Calculated properties

Task: estimate the r2SCAN+rVV10 result for a Pca2_1 Hf0.5Zr0.5O2 (111) slab in vacuum (5 cation layers) (spontaneous polarization along c, Hf/Zr/Hf/Zr plane sequence, 1 NH2⁻/45 Å² added to the + face, 1 H⁺/45 Å² to the − face) (remark: the same calculation in HSE06 missed its lab check; sensitive to the arrangement of H; the k-mesh can miss a band edge).
Answer: ionisation energy (from the bulk band edge, polarization's positive face) 6.63 eV and ionisation energy (from the bulk band edge, polarization's negative face) 6.42 eV

Q: What does ωB97X-D3(BJ) give for gaseous AlMe(NEtMe)⁺ (singlet, cation of: (ethylmethylamido)(methyl)aluminium)?
A: The zero-point energy is 4.009 eV.

Q: What does r2SCAN+rVV10 give for Si0.5Ge0.5(100)-(2×1), with one H on each dimer atom, after adsorbing 0.8 O per nm² (1.23 nm² cell) (remark: a rebuilt layer, which a real surface needn't reach; one random arrangement of the alloy; this method missed its lab check on level shifts)?
A: The shift of the vacuum level from the unmodified surface (against the potential deep in the slab) is 0.04 eV.

Q: What does HSE06 + transition-state theory with r2SCAN prefactors give for oxygen vacancy (V_O) in amorphous indium gallium zinc oxide with In:Ga:Zn = 1:1:2 (average over samples) (remark: a learned potential made the glass; not checked against measurements)?
A: The log10 of the defect's diffusivity in cm²/s (at 100 °C, Fermi level at the conduction band minimum, with trapping at charge 0) is -19.1, the log10 of the defect's diffusivity in cm²/s (at 200 °C, Fermi level at the conduction band minimum, with trapping at charge 0) is -15.2, the log10 of the defect's diffusivity in cm²/s (at 300 °C, Fermi level at the conduction band minimum, with trapping at charge 0) is -12.8 and the log10 of the defect's diffusivity in cm²/s (at 400 °C, Fermi level at the conduction band minimum, with trapping at charge 0) is -11.1.

Q: What does transition-state theory on rev-vdW-DF2//r2SCAN+rVV10 give for the reaction N-H* + Sn(NMe2)4 → N-Sn(NMe2)3* + HNMe2 (first ligand exchange) on α-cristobalite SiO2(101) with 4.9 × 10¹⁴ NH2 groups per cm² (A = 1.63 nm² per surface cell) (remark: r2SCAN+rVV10 missed its lab check on barriers; the surface is metastable, as it has a lower form)?
A: The log10 of the rate constant of crossing the barrier in s⁻¹ (from the adsorbed state, 100 °C) is 4.4, the log10 of the rate constant of crossing the barrier in s⁻¹ (from the adsorbed state, 200 °C) is 6.2, the log10 of the rate constant of crossing the barrier in s⁻¹ (from the adsorbed state, 300 °C) is 7.3 and the log10 of the rate constant of crossing the barrier in s⁻¹ (from the adsorbed state, 400 °C) is 8.1.

Q: What does rev-vdW-DF2 give for Rh(CH2CHCH2)3 on NH-precovered Rh(111) (3.8 NH/nm²) (in-plane cell area 1.57 nm²) (remark: this method missed its lab check on clean surfaces)?
A: The adsorption energy (negative if bound) is -1.00 eV.

Task: estimate the LAK on r2SCAN geometries result for an O atom (bonded to 1 In, 2 Ga and 1 Zn; 2.65 Å from the defect) at an O vacancy holding two H (charge +2; as one H on metal and a hydroxyl; the missing O was bonded to 3 In and 1 Zn; nearest metals Zn at 1.7 Å, In at 2.2 Å, In at 2.3 Å, In at 2.5 Å and Zn at 3.0 Å) in amorphous-phase InGaZnO4 (remark: such values missed their lab check; a learned potential made the glass).
Answer: quadrupole coupling C_Q of ¹⁷O 1.27 MHz

Task: estimate the HSE06 on r2SCAN geometries result for the coherent twin boundary with (111) as the twin plane in AlAs [F-43m, No. 216] (rotation twin, n = 10×10²⁰ cm⁻³) (remark: not checked against measurements; the cell has little or no gap).
Answer: fault energy 29.4 mJ/m²

Q: What does LAK on r2SCAN geometries give for an O vacancy (charge +1; the missing O was bonded to 1 Ga and 2 Zn; nearest metals Ga at 1.6 Å, Zn at 1.6 Å, Zn at 2.5 Å, Ga at 3.3 Å and Ga at 3.3 Å) in a-Ga-Zn-O (cation ratio Ga:Zn = 1:1) (remark: not checked against measurements; a learned potential made the glass; this form is never the stable one in HSE06)?
A: The standard deviation of the whole ESR pattern from In, Ga and H hyperfine splittings is 50.8 mT, the standard deviation of the whole ESR pattern from In, Ga and H hyperfine splittings (without the nucleus that adds most) is 2.6 mT and the participation ratio of the spin (as a share of a cell of about 160 atoms) is 0.047.

Task: estimate the ωB97M-V/SMD//B3LYP-D4 result for the Si-N bond-breaking reaction in wet etching of silicon nitride (modeled as a Si(NHSiH3)2(OH)-NHSiH3 cluster) by aqueous OH⁻ with N(CH3)4⁺ (associative route in 1 M pre-associated etchant with 3 extra explicit solvent waters) (remark: this method missed its lab check; the change with temperature is unreliable; ωB97M-V's Si-N barriers are far below those from measured etch rates).
Answer: Gibbs energy barrier at 80 °C (largest rise from the reactants or any minimum reached first) 63.8 kJ/mol and log10 of the Eyring rate per bond in s⁻¹ (80 °C, 1 mol/L of preassociated etchant) 3.4

Task: estimate the a mean-field microkinetic model on rev-vdW-DF2 (worse than guessing on published processes) result for the Ru(EtCp)(DMPD)–purge–N2O–purge sequence for thermal ALD of Ru on a Ru(0001) substrate (doses: 10 Pa for 2 s then 100 Pa for 10 s, with 5 s purges, dmpd: 2,4-dimethylpentadienyl) (remark: this model missed its lab check; the model has no sink for the precursor's carbon, so any that stays limits growth; no sign that the precursor is stable; rests on which adsorbates are assumed to crowd each other; the precursor may go on decomposing, so the real window may end far lower; the film may be impure).
Answer: highest temperature of the ALD window (scanned from 50 to 400 °C) 400 °C

Q: What does rev-vdW-DF2 give for the reaction IrCp(CO)2* → Ir(CO)2* + (Cp)* on Ir(111)?
A: The Ir-C distance in the transition state (breaking bond) is 2.40 Å, the magnitude of the transition state's imaginary frequency (rigid slab) is 128 cm-1, the net Bader charge on the adsorbate in the transition state is -0.21 e and the zero-point correction to the forward barrier is -0.05 eV.

Q: What does ωB97M-V//ωB97X-D3(BJ) give for the dissociation of gaseous CuCl(NH2) into CuCl and NH2 (remark: not checked against measurements; the double hybrid and the other functionals disagree)?
A: The bond dissociation energy at 0 K is 2.27 eV.

Task: estimate the ωB97M-V//ωB97X-D3(BJ) result for the gas-phase ion-pair formation e⁻ + TaCl3(OtBu) → TaCl3⁻ + OtBu⁺ (rearranged) + e⁻ (remark: not checked against measurements; a ground state's spin is unsure).
Answer: thermochemical threshold energy at 0 K 9.18 eV

Q: What does B3LYP-D4/C-PCM give for the aqueous cleavage of the Si-N bond of Si(NH2)2F-NHSiH3 (a cluster model of silicon nitride) by NH2O⁻ (3 further explicit waters, etchant at 1 mol/L, associative path) (remark: this method missed its lab check; probably overstates the barrier, as another protonated group would leave first; ωB97M-V's Si-N barriers are far below those from measured etch rates)?
A: The Gibbs energy rise at 25 °C (between the two points that set ωB97M-V's barrier) is 68.3 kJ/mol.

Q: What does a collision-limit estimate on r2SCAN-D4//PBE0-D3(BJ) give for the gas-phase reaction BMe → B + Me (remark: not checked against measurements)?
A: The log10 of an upper bound on the high-pressure rate constant in s⁻¹ (200 °C) is -23.9, the log10 of an upper bound on the high-pressure rate constant in s⁻¹ (300 °C) is -16.8 and the log10 of an upper bound on the high-pressure rate constant in s⁻¹ (400 °C) is -11.8.

Task: estimate the rev-vdW-DF2//r2SCAN+rVV10 result for the ligand transfer F* + TiCl4 → Cl* + TiFCl3, which hands Cl to a top Zn atom (originally bonded to 4 F and 1 O; already with 1 Cl in place of as many F) on fluorinated w-ZnO(10-10) (11.9 F/nm²) (surface area of 1.34 nm² per cell) (remark: not checked against measurements; the surface is metastable, as it has a lower form).
Answer: adsorption energy before reaction (negative if bound) -0.39 eV, reaction energy (from the separated reactants to the separated products) -0.63 eV, reaction energy (from the separated reactants to the adsorbed products, before desorption) -1.19 eV and desorption energy of the gaseous product 0.56 eV

Q: What does PBEsol on HSE06 geometries give for an oxygen substitutional on carbon next to a carbon vacancy in beta-SiC (3C polytype, charge +1, spin 1/2, about Cs symmetry, nucleus: Si with 2 C at 2.02 Å and 3 Si at 2.35 to 2.63 Å, 2.63 Å from the atom with the most spin)?
A: The net spin on the atom (in its Voronoi cell) is 0.108 electrons.

Task: estimate the transition-state theory on rev-vdW-DF2//r2SCAN+rVV10 (no better than guessing on published processes) result for the initial uptake of tricarbonyl(trimethylenemethane)ruthenium after the inhibitor methanethiol (100 Pa; a layer with a one-molecule gap in each cell wherever it stays) on bare TiN(100) against amorphous SiO2 terminated by 4.1 OH per nm² (gas-phase precursor at a pressure of 10 Pa) (remark: this method missed its lab check on sticking probabilities; first steps on ideal surfaces, not a film's selectivity; one patch of a glass that a learned potential made; the limits are for a further step that takes 1 s or no time; the reference surface relaxed to a lower form; the slab has a lower form; this approach missed its lab check on selectivity; uptake on TiN(100) is rough).
Answer: lower limit of log10 of the uptake rate on TiN(100) over that on SiO2 (250 °C) -14.6, lower limit of log10 of the uptake rate on TiN(100) over that on SiO2 (350 °C) -12.4, upper limit of log10 of the uptake rate on TiN(100) over that on SiO2 (250 °C) -12.2 and upper limit of log10 of the uptake rate on TiN(100) over that on SiO2 (350 °C) -8.3

Q: What does LAK on r2SCAN geometries give for an O atom (bonded to 3 In at 2.06 to 2.17 Å) in amorphous In-Ga-Zn oxide (In:Ga:Zn = 5:1:3) (defect-free, quenched sample 1) (remark: such values missed their lab check; a learned potential made the glass; the sign means little, as η is near 1)?
A: The quadrupole coupling C_Q of ¹⁷O is 3.13 MHz.

Task: estimate the RPBE//rev-vdW-DF2 result for the reaction SiN(C(CH3)(NCH3))(CH3)* → Me-amd* + Si* on Si-terminated IrSi(011) (axes b < a < c) (Me-amd: N,N'-dimethylacetamidinate).
Answer: activation barrier from the adsorbed reactant 1.21 eV

Task: estimate the r2SCAN-D4//ωB97X-D3(BJ) result for the gas-phase ion-pair formation e⁻ + Ni(CO)2(CNMe) → Ni(CO)2⁺ + CNMe⁻ (as loosely held pieces) + e⁻ (CNMe: methyl isocyanide) (remark: not checked against measurements; the double hybrid and the other functionals disagree).
Answer: thermochemical threshold energy at 0 K 10.25 eV

Q: What does TASK give for a-HfO2/a-InGa3Zn2O8 interface with a nearby oxygen vacancy (at a depth of 0.1 Å in amorphous HfO2 from interface 2) (remark: one site in one model; a metastable level in HSE06; the same calculation in HSE06 missed its lab check)?
A: The transition level above valence band of amorphous InGa3Zn2O8 (+1/0) is 1.93 eV.

Q: What does LAK ΔSCF on r2SCAN geometries give for an O atom (of a hydroxyl; neighbours In at 2.14 Å (which has 6 O), In at 2.17 Å (6 O); H at 0.968 Å; 0.97 Å from the defect) at interstitial H (charge -1; as a hydroxyl; nearest metals In at 2.7 Å, In at 2.8 Å, In at 2.9 Å, Ga at 2.9 Å and Zn at 3.1 Å) in non-crystalline In–Ga–Zn oxide with [In]:[Ga]:[Zn] = 3:1:1 (remark: a learned potential made the glass; it may ionize in a larger cell; metals trap two of the electrons, and in HSE06 such forms are almost never as stable as charge +1; includes a lasting rearrangement of the glass; without the cell's charged background, about 0.2 eV higher per unit of positive charge)?
A: The core-level O 1s binding-energy shift (relative to its element's mean in the defect-free film) is 1.36 eV.

Task: estimate the optB88-vdW//rev-vdW-DF2 result for Pt(CH3)(CO) adsorbed on the Pt (111) facet (remark: the same calculation in rev-vdW-DF2 missed its lab check).
Answer: formation energy (against Pt(s), CH4(g), H2O(g) and H2(g)) 1.86 eV

Q: What does PBEsol with a finer k-mesh on r2SCAN+rVV10 geometries give for a tetragonal P4mm KNbO3(001) ferroelectric capacitor with Al(001) electrodes under short-circuit boundary conditions (17 cation planes thick, ending in KO, fcc Al strained to fit the film, abrupt single-domain model) (remark: the same calculation in HSE06 missed its lab check; an electrode reconstructed; sensitive to the k-mesh; carriers spilled into the film in r2SCAN+rVV10, so barriers and fields reflect a pinned band edge, not the interface)?
A: The electron barrier (interface that the polarization points away from) is -0.09 eV, the electron barrier (interface that the polarization points toward) is -0.41 eV, the hole barrier (interface that the polarization points away from) is 1.63 eV and the hole barrier (interface that the polarization points toward) is 1.94 eV.

Q: What does harmonic transition-state theory on RPBE//rev-vdW-DF2 give for the reaction Co(EtCp)* → Co* + (EtCp)* on Co(0001) (remark: the saddle has no imaginary mode on a rigid slab)?
A: The log10 of the forward rate constant in s⁻¹ (200 °C) is -1.6, the log10 of the forward rate constant in s⁻¹ (300 °C) is 0.8, the log10 of the forward rate constant in s⁻¹ (400 °C) is 2.5 and the log10 of the backward rate constant in s⁻¹ (300 °C, per site at unit coverages) is 7.1.

Q: What does r2SCAN + Landauer transport give for the fcc Ir(111) / 4 atomic planes of CsCl-type RuAl(110) / fcc Ir(111) junction (listed from the bottom up, matched at 15:8:15 surface cells, strained by up to 2.2%, close-packed rows parallel, the two leads twinned) (remark: this method missed its lab check on sharp joins of pure metals; an idealized interface)?
A: The specific resistance is 2.09 fΩ m², the mean electron reflection probability is 79.5 % and the Landauer conductance per area is 0.3810 ×10¹⁵ S/m².

Task: estimate the PBEsol + Landauer transport result for interstitial O at the Σ3 (112)[1-10] symmetric tilt grain boundary in CsCl-type NiAl (4.98 solute atoms per nm²) (remark: the same calculation in r2SCAN missed its lab check on pure metals' clean boundaries).
Answer: specific resistance added to the clean boundary's 0.588 fΩ m², specific resistance 0.869 fΩ m², mean electron reflection probability 47.7 % and Landauer conductance per area 0.5489 ×10¹⁵ S/m²

Q: What does r²SCAN give for a Ru vacancy in a stack of amorphous HfO2 between Ru(0001) electrodes (within the electrode, d = 4.2 Å from interface 1, site with 12 Ru bonds, 10.5×10¹³ cm^-2) (remark: one site in one model; not checked against measurements)?
A: The formation energy at the electrode's Fermi level (against hcp Ru) is 2.68 eV.

Q: What does r²SCAN give for interstitial Si in Rh2Si [Pnma] (Si-Si dumbbell on Si's site, lowest such form found)?
A: The relaxation volume (96-site supercell) is 16.9 Å³.

Q: What does RPBE//r2SCAN+rVV10 give for Mo(CO)6 adsorbed on TiN(111) terminated by a full O overlayer where the next N plane would sit, with one H per three O (A = 0.93 nm² per cell) (remark: not checked against measurements)?
A: The molecular adsorption energy (negative if bound) is 0.02 eV.